Computed values

elpasolite LaNaCs2F6; r²SCAN; magnetic moment 0.00 μB per atom
Al2BaTeBr6 (P1); r²SCAN+rVV10; change of the mean refractive index with pressure 70.18 10⁻³ per GPa; largest Brillouin figure n⁷p²/ρv 629.9 10⁻⁹ m² s/kg
GaCdSbTe (R3m); r²SCAN+rVV10; density 5.72 g/cm³; energy above competing phases 42 meV/atom; cohesive energy 2.73 eV/atom
Pt2PbSb (P-6m2); r²SCAN; width of the hyperbolic range of photon energy 0.00 eV; chroma C* 7; lightness L* 85; redness a* 2; yellowness b* 6; least plasma energy over polarisations 5.36 eV
CdCuRa2 (Cmcm); r²SCAN; formation energy -0.08 eV per atom
zeta-Ti4N3; GGA-PBEsol; resistivity at 300 K of a square wire 8 nm wide 57.5 μΩ cm
thallium antimonide (Fm-3m), wavelength: 633, thickness: 10; PBEsol, from the optical spectrum; plasma energy of the free electrons 9.00 eV
ZnNiSc2 (Fm-3m); r²SCAN; magnetic moment 0.00 μB per atom
K2SiAs2 (Ibam); HSE; calculated least direct gap 2.08 eV
TlNa3 (I4/mmm); r²SCAN; calculated band gap 0.00 eV
BaB2Se4 (I422); r²SCAN; magnetic moment 0.00 μB per atom
ZrKCsF6 (F-43m); r²SCAN; formation energy -3.66 eV per atom
ScKO2 (R-3m); r²SCAN; static dielectric constant 15.5
WInO3 (Pm-3m); GGA-PBEsol; formation energy -1.62 eV per atom
CsCl-type CsBr (Pm-3m); r²SCAN+rVV10; volume 38.7 Å³ per atom
TlZr (P4/mmm); GGA-PBEsol; phonon-limited resistivity at 300 K 14.6 μΩ cm